Simulation summary

formula & space group & functional & ρλ product along the least favorable axis [×10⁻¹⁶ Ω m²] \\
\hline
Pd$_{8}$Au$_{2}$Ge & No. 12 & DFT (r2SCAN) & 22.5 \\